Computed values

At the r2SCAN+rVV10 level, the reaction F* + H* → HF(g) (recombinative desorption) at facing atoms of two dimer rows (Si-F and Si-H) on Si(001) 2x1 (rest of the surface covered with H) (cell area 2.36 nm²) shows a zero-point correction to the activation barrier of -0.06 eV and a ΔZPE of the reaction to the separated products of -0.03 eV.
According to r2SCAN+rVV10, the reaction O-H* + AlMe3 → O-AlMe2* + CH4 (first ligand exchange) on Ge(100)-2×1 covered by OH and H (one each per dimer), same-side OH arrangement along the dimer row (1.28 nm² supercell) has a ZPE contribution to the surface reaction barrier E_a, referenced to the adsorbed reactant of -0.10 eV, a zero-point energy correction to the transition-state energy relative to the separated reactants of -0.04 eV, a ZPE(adsorbed state before reaction) − ZPE(separated reactants) of 0.07 eV and a ΔZPE of reaction (separated reactants → separated products) of 0.05 eV.
According to r2SCAN+rVV10, the reaction O-H* + InMe3 → O-InMe2* + CH4 (first ligand exchange) on dried amorphous SiO2, with strained, exposed Si and 1.4 free OH per nm² (1.45 nm² cell) (remark: may bind too strongly, as part of the slab is held; one patch of a glass that a learned potential made) has a zero-point vibrational energy (ZPVE) correction to the barrier from the adsorbed state of -0.10 eV and a change in zero-point energy upon adsorption, before any reaction of 0.04 eV.